When a hafnium dopant on an indium site in chalcopyrite AgInTe₂ (1 in 8) is calculated with HSE06 (remark: doubtful: it includes the strain energy of another functional's geometry), the ΔE_sub is 0.39 eV.
We ran PBEsol on CrRh₂Pt (P4/mmm, No. 123) and found that its density of states within about 0.4 eV of the Fermi energy is 1.015 states/eV per atom, its spin polarisation near the Fermi level is 42.81 % and its highest spin magnetic moment among all atomic sites is 2.050 μ_B.
We ran MS1 on TaTiV₂Si₂ (P4mm, No. 99) and found that its calculated electronic band gap is 0.00 eV.
When a bismuth dopant on an antimony site (4-fold site) in Ba₂Cu₄GeSb₃ (C222, No. 21) (1 in 9) is calculated with MS-B86bl, the density of states within about 0.4 eV of the Fermi energy is 0.348 states/eV per atom.
We ran LDA on a neutral Ga-on-In antisite in InGaAlSb3 (Cm) (36-atom cell, from the pure elements) (remark: doubtful: it includes the strain energy of another functional's geometry) and found that its E_form is 0.11 eV.
We ran HSE06 on Fe2Pd7 (Fmmm) and found that its total magnetic moment per atom is 1.04 μB/atom.
We ran N12 on the (110) surface of Ti2Nb2CN3 (P4mm) (8.7 Å film) and found that its density of states within about 0.2 eV of the Fermi energy is 0.452 states/eV per atom.
We ran PBEsol on a (001)-oriented film of NaSbS₂ (about 11 Å thick) and found that its ionization energy is 4.63 eV.
We ran r2SCAN on Cu₃AlGa₂Te₆ (P31m, No. 157) and found that its S-wave velocity of the polycrystalline material is 1.936 km s⁻¹ and its elastic Debye temperature θD is 213.7 K.
We ran r2SCAN on neutral interstitial zirconium in ordered Hf₀.₅Zr₀.₅Pd₂In (P6̄m2, No. 187) (32-atom cell, from the pure elements) and found that its E_form is 0.90 eV.
When SrCaNi4F12 (C2/m) is calculated with CHGNet 0.3.0+D3(BJ) (machine-learned potential), the atomic volume is 13.4 Å³/atom.
We ran r2SCAN on a neutral aluminum vacancy in NbRu₃Al₂ (P4/mmm, No. 123) (24-atom cell) and found that its average outward relaxation of the first-neighbor shell around the defect is -0.023 Å and its displacement d_max of the most displaced host atom is 0.063 Å.
We ran r2SCAN on Bi substituting for Nb (site 1 of 3) in Nb6CN5 (P-6m2) (1 in 24) and found that its unit-cell parameter a is 2.981 Å, its c-axis lattice parameter is 17.38 Å, its ⟨d⟩ from the doped site to its 6 NNs is 2.460 Å and its atomic volume change ΔΩ/Ω0 is 1.731 %.
When an indium dopant on a germanium site (5-fold site) in ThIr₂Ge₂ (Cmme, No. 67) (1 in 12) is calculated with r2SCAN, the ΔE_sub is 1.38 eV.
We ran PBEsol on a (100) film of BaCoSi2 (about 10 Å thick (on the ordered crystal's own axes)) and found that its density of states within about 0.2 eV of the Fermi energy is 0.812 states/eV per atom.
We ran MVS on Zr₂VCo₂Cu (C2/m, No. 12) and found that its calculated electronic band gap is 0.00 eV.
We ran vdW-DF3-opt2 on Sc₃Ru₂Ni(1 1 0) (P4/mmm, No. 123) (4.5 Å film) and found that its work function Φ is 4.15 eV.
When Mg₂TaN₃(1 1 0) (C2/c, No. 15) (14.9 Å film) is calculated with r2SCAN, the conduction band minimum below the vacuum level is 2.15 eV.
We ran SevenNet-0 (machine-learned potential) on a zinc dopant on a silver site in SrAg₂GaSn (I4mm, No. 107) (1 in 10) and found that its ΔE_sub is -0.08 eV.
We ran r2SCAN on V5PtC2 (Immm) and found that its formation energy per atom is -0.53 eV atom⁻¹.
When ordered Ge₀.₅Si₂.₅C(112̄0) (P3m1, No. 156) (6.7 Å film) is calculated with PBEsol, the density of states within about 0.2 eV of the Fermi energy is 0.112 states/eV per atom.
When the (110) surface of Tl2RuCl2Br4 (C2/m) (5.7 Å film) is calculated with HSE06, the highest spin magnetic moment among all atomic sites is 1.523 μ_B.
When In2SeS (P-6m2) is calculated with rev-vdW-DF2, the unit-cell parameter a is 3.973 Å and the c-axis lattice parameter is 16.61 Å.
When a sheet of LaTlI (P-3m1) (2 layers) is calculated with EV93, the ionization energy is 3.73 eV.
When Zn substituting for Al in Sc3AlO (Pm-3m) (1 in 8) is calculated with HSE06, the density of states within about 0.4 eV of the Fermi energy is 0.527 states/eV per atom.
When a bromine dopant on a sulfur site in 1T-TiS₂ (P3̄m1, No. 164) (12.5% Br) is calculated with HSE06+D3(BJ), the calculated largest eigenvalue gap in the neighborhood of the Fermi level is 0.434 eV. As measured, undoped TiS2 (1T, P-3m1) has a band gap of 0.17 eV.
We ran HSE06 on PdNi₅(112̄0) (P6̄m2, No. 187) (5.1 Å film) and found that its work function Φ is 4.18 eV.
When LuNiAl₂(0 0 1) (Cmcm, No. 63) (16.9 Å film) is calculated with r2SCAN, the mean nearest-neighbour (NN) spacing is 2.495 Å, the distance between the top and bottom atomic planes of the slab is 16.05 Å and the closest atom–atom distance is 2.387 Å.
We ran r2SCAN on Ta3NbV (C2/m) and found that its density of states within about 0.4 eV of the Fermi energy is 1.353 states/eV per atom.
When V₂RhPd₂(1 1 0) (I4/mmm, No. 139) (3.8 Å film) is calculated with HSE06 (remark: doubtful: it includes the strain energy of another functional's geometry), the specific surface energy is 2.08 J/m^2.
We ran MS1 on a neutral arsenic vacancy in Rb₂AsP₂ (Fmmm, No. 69) (30-atom cell) and found that its net spin magnetization integrated over the cell is 1.001 μ_B and its highest spin magnetic moment among all atomic sites is 0.154 μ_B.
When TiNb₂C(101̄0) (P6₃/mmc, No. 194) (5.3 Å film) is calculated with r²SCAN+SOC (remark: doubtful: it includes the strain energy of another functional's geometry), the specific surface energy is 2.52 J/m^2.